Calculated properties

HSE06 predicts that near-interface O vacancy in SiO₂/Ge(001) (0.7 Å into the amorphous SiO2 from interface 2, at a site bonded to 1 Ge + 1 Si, Fermi level at the VBM of Ge, against O2 molecules) (remark: one site in one model; not checked against measurements) has a formation energy (charge +2) of 5.99 eV, a formation energy (charge +1) of 5.69 eV and a formation energy (charge 0) of 4.03 eV.
PBEsol ΔSCF on HSE06 geometries predicts that an added N atom (bonded to 1 H at 1.01 Å and 2 Si at 1.69 to 1.70 Å; 5.9 Å into the amorphous SiO2 from the other interface) at an O vacancy with added NH (charge 0; 6.3 Å into the amorphous SiO2 from the interface) in a stack of a-SiO₂-coated a-InGaZnO₄ (model structure 2) (remark: atoms' shifts narrowly missed their lab check; one small model of the interface) has a core-level N 1s binding energy (from the valence band maximum of amorphous InGaZnO4, calibrated to one measured line) of 396.73 eV.
PBEsol on r2SCAN geometries gives one impact of a neutral 25 eV Ne atom on NH₂- and NH-terminated a-Si₃N₄ (rearranged structure) (incident along the normal, aimed at a point 0.1 Å from the highest Si atom, on a line that passes 0.60 Å from H 0.7 Å above the top and 0.66 Å from N at the top, slab at 0 K, at the moment of the greatest force on the projectile) (remark: not checked against measurements; one trajectory, not a mean; a learned potential made the glass) a potential energy (relative to the slab at rest and the projectile far away) of 8.16 eV.
HSE06 ΔSCF on r2SCAN geometries gives a Ga atom (with a share of the trapped electrons; neighbours O at 1.87, 1.89 and 1.92 Å; nearest metal Zn at 2.31 Å; 4.15 Å from the defect) at interstitial H (charge -1; as a hydroxyl; nearest metals Zn at 2.2 Å, Zn at 2.5 Å, Ga at 2.5 Å, Ga at 2.7 Å and Ga at 2.7 Å) in amorphous Ga-Zn oxide (Ga:Zn = 2:1) (remark: not checked against measurements; a learned potential made the glass; the structure isn't a minimum in HSE06; metals trap two of the electrons; includes a lasting rearrangement of the glass; without the cell's charged background, about 0.2 eV higher per unit of positive charge) a core-level Ga 2p binding-energy shift (relative to its element's mean in the defect-free film) of -1.13 eV.
PBEsol on HSE06 geometries gives the Si_Hf–Si_Hf center in HfZrO₄ [No. 7] (polar orthorhombic phase, Hf and Zr in alternate (001) planes, charge +1, spin 1/2, about C1 symmetry, nucleus: Zr with 7 O at 2.04 to 2.33 Å, 2.33 Å from the atom with the most spin) (remark: a lower, rearranged state exists; the isotropic part lacks core polarization) an axial ⁹¹Zr hyperfine coupling b (A∥ = a + 2b) of 0.32 MHz.
HSE06 gives the Zn_Si–Crᵢ center in Si (in its lowest form at each charge) a change in formation energy at a hydrostatic volume change of -1.5% (charge -1, Fermi level at the valence band top) of 90 meV, a change in formation energy at a hydrostatic volume change of +1.5% (charge -1, Fermi level at the valence band top) of -90 meV, a change in formation energy at -2% biaxial strain in the (001) plane in the most favourable orientation (charge -1, Fermi level at the valence band top) of 42 meV, a change in formation energy at +2% biaxial strain in the (001) plane in the most favourable orientation (charge -1, Fermi level at the valence band top) of -330 meV, a change in formation energy at -1% strain under uniaxial stress along [110] in the most favourable orientation (charge -1, Fermi level at the valence band top) of -47 meV and a change in formation energy at +1% strain under uniaxial stress along [110] in the most favourable orientation (charge -1, Fermi level at the valence band top) of -82 meV.
HSE06 predicts that Pd migration by the interstitial mechanism in rhombohedral LaAlO3 [R-3c] (path: the lowest for long-range travel, charge +2) (remark: rough, as the host's stress is far from linear; depends on the cell's size; not checked against measurements) has a lowest principal value of the saddle's elastic dipole less the ground state's orientation average (positive if it expands the crystal) of -10.2 eV, a middle principal value of the saddle's elastic dipole less the ground state's orientation average (positive if it expands the crystal) of 3.0 eV and a highest principal value of the saddle's elastic dipole less the ground state's orientation average (positive if it expands the crystal) of 23.1 eV.
PBEsol ΔSCF on r2SCAN+rVV10 geometries predicts that a V atom (in C6H14O3V; bonded to 3 O, and to 2 O of the surface) of the adsorbed product of the step O-H* + VO(OiPr)3 → O-VO(OiPr)2* + iPrOH on (-111)-oriented monoclinic HfO₂ after surface hydroxylation (2.3 × 10¹⁴ terminal and 2.3 × 10¹⁴ bridging OH groups/cm²) (coverage 0.76 per nm²) (remark: its lab check passed, but had no case like this; its calibration, in a metal, may not carry over; the product may have lower forms; less sure, as electrons probably drifted into a level that the hole pulls down; less sure for a transition metal in a compound) has a core-level V 2p3/2 binding energy (from the vacuum level of the adsorbate-free surface, calibrated to one measured line) of 521.50 eV.
ωB97M-V//ωB97X-D3(BJ) predicts that the gas-phase reaction of Pt(CH₃)₂(CO)₂ with H₂O giving the oxidative-addition product PtH(CH₃)₂(OH)(CO)₂ has a Eckart tunneling factor at the highest transition state (100 °C) of 3.7, a Eckart tunneling factor at the highest transition state (200 °C) of 2.1, a Eckart tunneling factor at the highest transition state (300 °C) of 1.6 and a Eckart tunneling factor at the highest transition state (400 °C) of 1.4.
DD-r2SCAN gives the N_O–Hᵢ center in ZnO (net spin 1 μB at charge +1 and 0 μB at charge 0, in a metastable form at charge 0) (remark: one vibration describes it poorly; such values missed their lab check) a Huang Rhys factor (charge +1, from the geometry of charge 0) of 18, an effective phonon energy (charge +1, along the +1/0 configuration coordinate) of 37 meV, a Huang Rhys factor (charge 0, from the geometry of charge +1) of 26, an effective phonon energy (charge 0, along the +1/0 configuration coordinate) of 44 meV and an emission width at 0 K (electron capture at charge +1) of 0.37 eV.
transition-state theory on HSE06-D3(BJ)//r2SCAN+rVV10 gives the ligand transfer F* + AlH(CH3)2 → H* + AlF(CH3)2, which hands H to a top Zr atom (originally bonded to 6 F) on β-ZrF₄(-111) surface (1.80 nm² cell) (remark: r2SCAN+rVV10 missed its lab check on barriers; a higher saddle may lie on the way; a lower path may exist; the products lie above the transition state) a log10 of the rate constant of crossing the barrier in s⁻¹ (from the adsorbed state, 150 °C) of 7.1, a log10 of the rate constant of crossing the barrier in s⁻¹ (from the adsorbed state, 250 °C) of 8.3 and a log10 of the rate constant of crossing the barrier in s⁻¹ (from the adsorbed state, 350 °C) of 9.1.
r2SCAN predicts that B-site V at a perfect (undissociated) screw dislocation in BN [No. 216] (Burgers vector 1/2⟨110⟩, line along ⟨110⟩, lowest core structure found, one defect per 10.2 Å of line) (remark: not checked against measurements) has a transition level above the bulk valence band (+1/0, at the core) of 1.83 eV, a transition level above the bulk valence band (0/-1, at the core) of 3.28 eV, a transition level above the bulk valence band (-1/-2, at the core) of 3.58 eV, a transition level above the bulk valence band (+2/+1, in the bulk) of 0.09 eV, a transition level above the bulk valence band (+1/0, in the bulk) of 1.58 eV and a transition level above the bulk valence band (0/-1, in the bulk) of 4.90 eV.
ωB97M-V//r2SCAN+rVV10 predicts that the ligand transfer F* + SiF2Cl2 → Cl* + SiF3Cl, which hands Cl to a top La atom (originally bonded to 9 F) on LaF₃ surface with (0001) orientation (1.33 nm² cell) (remark: not checked against measurements; other bonds change too) has a reaction energy (from the most strongly bound state found to the separated products) of 0.86 eV.
r2SCAN predicts that La in solid solution in RuSi [No. 221] (rich limits set by the pure elements or spontaneous vacancies, ignoring other compounds) (remark: this method missed its lab check) has an equilibrium activation energy of diffusion by Si vacancies, from its most stable site (Ru-rich) of 1.51 eV and an equilibrium activation energy of diffusion by Si vacancies, from its most stable site (Si-rich) of 1.78 eV.
r2SCAN+rVV10 gives a shorted capacitor of polar (Pca21) Hf0.5Zr0.5O2 (001) between Mo(110) electrodes (8 cation planes thick, ordered alloy, bcc Mo strained to fit the film, abrupt single-domain model, polarization counted from cubic fluorite, with Nb in place of the metal of the electrode's first plane at its top interface, polarized toward the top interface, planes counted from the interface that the polarization points away from) (remark: not checked against measurements) a density of states at the Fermi level in cation plane 1 of 0.089 per eV per cation, a density of states at the Fermi level in cation plane 2 of 0.0054 per eV per cation, a density of states at the Fermi level in cation plane 3 of 0.00029 per eV per cation, a density of states at the Fermi level in cation plane 4 of 3.1e-05 per eV per cation, a density of states at the Fermi level in cation plane 5 of 0.00010 per eV per cation and a density of states at the Fermi level in cation plane 6 of 0.0012 per eV per cation.
r2SCAN+rVV10 on rescaled r2SCAN geometries predicts that He at a vacancy trap on the Zr sublattice of ZrSi₂ [No. 63] (remark: not checked against measurements) has a log10 of the vacancies per host atom needed to trap half of the He (100 °C) of -32.9, a log10 of the vacancies per host atom needed to trap half of the He (400 °C) of -18.7 and a log10 of the vacancies per host atom needed to trap half of the He (800 °C) of -12.1.